reaction RuO(PhEt)* → RuO* + PhEt* on Ru(10-11), PhEt: ethylbenzene by RPBE//rev-vdW-DF2 => forward activation barrier from the adsorbed reactant 0.10 eV